Computed values

- Si-I, vacancy-fluorine pair (V$_{Si}$–F$_{i}$), charge 0, spin 1/2, about Cs symmetry, nucleus: Si with 4 Si at 2.35 to 2.36 Å, 5.82 Å from the atom with the most spin: r²SCAN on HSE06 geometries Voronoi spin population of the atom 0.019 electrons
- HfO$_{2}$ (Pca2$_{1}$, #29), oxygen divacancy (V$_{O}$–V$_{O}$), charge -1, spin 1/2, on the O site with 4 Hf at a mean 2.18 Å and the O site with 4 Hf at a mean 2.18 Å, about C1 symmetry, nucleus: Hf with 7 O at 2.03 to 2.26 Å, 3.48 Å from the atom with the most spin: PBEsol on HSE06 geometries (remark: this charge is never the stable one; the electron may be partly the host's own) Voronoi spin population of the atom 0.015 electrons
- C-type Y$_{2}$O$_{3}$, yttrium monovacancy (V$_{Y}$), charge -2, spin 1/2, on the Y site with 6 O at a mean 2.28 Å, about C1 symmetry, nucleus: Y with 6 O at 2.20 to 2.37 Å, 2.29 Å from the atom with the most spin: r²SCAN on HSE06 geometries (remark: this charge is never the stable one) Voronoi spin population of the atom -0.011 electrons
- β-Si$_{3}$N$_{4}$ (P6$_{3}$/m, #176), iron dopant on a silicon site (Fe$_{Si}$), charge -1, spin 5/2, about Cs symmetry, nucleus: Si with 4 N at 1.68 to 1.75 Å, 3.05 Å from the atom with the most spin, mean of 2 alike: PBEsol on HSE06 geometries Voronoi spin population of the atom 0.020 electrons
- 4H-SiC, tungsten dopant on a silicon site (W$_{Si}$), 4H polytype, charge +1, spin 1/2, on the quasi-cubic site of Si, about Cs symmetry, nucleus: Si with 4 C at 1.87 to 1.90 Å, 3.09 Å from the atom with the most spin: HSE Voronoi spin population of the atom 0.022 electrons, integrated s spin density inside the atomic PAW sphere 0.008 electrons, integrated p spin density inside the atomic PAW sphere 0.011 electrons, N$_{d}$↑ − N$_{d}$↓ in the atom's PAW sphere 0.002 electrons
- diamond-cubic Ge (Fd$\bar{3}$m, #227), vacancy-fluorine pair (V$_{Ge}$–F$_{i}$), at the measured lattice, charge -2, spin 1/2, about C1 symmetry, nucleus: Ge with 4 Ge at 2.46 to 2.54 Å, 5.61 Å from the atom with the most spin: r²SCAN on HSE06 geometries (remark: probably depends on the cell's size; sensitive to the k-mesh) Voronoi spin population of the atom 0.061 electrons
- sinoite (Si$_{2}$N$_{2}$O), nitrogen–silicon divacancy (V$_{N}$–V$_{Si}$), charge 0, spin 1/2, about C1 symmetry, nucleus: Si with 2 O at 1.64 to 1.66 Å and 2 N at 1.76 to 1.80 Å, part of the defect, 3.3 Å from the atom with the most spin: HSE Voronoi spin population of the atom -0.001 electrons
- alpha-quartz SiO$_{2}$, fluorine-hydrogen pair (F$_{i}$–H$_{i}$), charge -1, spin 1/2, about C1 symmetry, nucleus: Si with 4 O at 1.66 to 1.72 Å and 1 F at 1.70 Å, 2.18 Å from the atom with the most spin: PBEsol on HSE06 geometries (remark: this charge is never the stable one) Voronoi spin population of the atom 0.004 electrons
- anatase TiO$_{2}$ (I4$_{1}$/amd, #141), iron dopant on a titanium site (Fe$_{Ti}$), charge +1, spin 3/2, about D2d symmetry, nucleus: Fe with 6 O at 1.85 to 1.86 Å, part of the defect and with the most spin: HSE (remark: a lower, rearranged state exists) Voronoi spin population of the atom 2.884 electrons, integrated s spin density inside the atomic PAW sphere 0.015 electrons, integrated p spin density inside the atomic PAW sphere 0.033 electrons, N$_{d}$↑ − N$_{d}$↓ in the atom's PAW sphere 2.823 electrons
- ZnGaInO$_{4}$ (P2/m, #10), fluorine-fluorine pair (F$_{O}$–F$_{i}$), Ga and Zn ordered in rows, charge +1, spin 1/2, on the O site with 2 Ga and 2 Zn at a mean 1.99 Å, about C1 symmetry, nucleus: Ga with 5 O at 1.89 to 2.09 Å, 3.5 Å from the atom with the most spin: r²SCAN on HSE06 geometries Voronoi spin population of the atom -0.002 electrons